We ran BEEF-vdW on substitutional La on the Y site (La_Y) in YZn6Ga2 (space group P4/mmm) (1 in 4) and found that its density of states within about 0.4 eV of the Fermi level is 0.252 states/eV per atom.
We ran DFT-PBEsol on a neutral Zr-on-Ir antisite defect (Zr_Ir) in Zr4IrGa (space group P4/mcc) (24-atom cell) and found that its density of states within about 0.4 eV of the Fermi level is 1.126 states/eV per atom.
We ran r²SCAN+rVV10 on a neutral B vacancy defect (Vac_B) in Y2Pt2Pd4B (space group I4/mmm) (36-atom cell) and found that its density of states within about 0.4 eV of the Fermi level is 0.224 states/eV per atom.
We ran mBEEF on La6RhTe2 (space group P-62m) and found that its density of states within about 0.4 eV of the Fermi level is 1.018 states/eV per atom.
We ran HISS on substitutional Pb on the Cu site (Pb_Cu) (site 2 of 2) in famatinite Cu3SbS4 (space group I-42m) (1 in 12) (remark: doubtful: a missing or small moment may come from starting with too little spin, or none) and found that its density of states within about 0.4 eV of the Fermi level is 0.181 states/eV per atom.
When substitutional Cd on the Zn site (Cd_Zn) (14-fold site) in LaPd4Zn8 (space group C2/m) (1 in 16) is calculated with TM, the density of states within about 0.4 eV of the Fermi level is 0.467 states/eV per atom.
We ran HSE06+D3(BJ) on ZrMo3S7Cl (space group P1) (middle pair) and found that its density of states within about 0.4 eV of the Fermi level is 0.067 states/eV per atom.
We ran DFT-HSE06 on substitutional Ge on the Sn site (Ge_Sn) in D019 Ti3Sn (1 in 6) and found that its density of states within about 0.4 eV of the Fermi level is 0.743 states/eV per atom.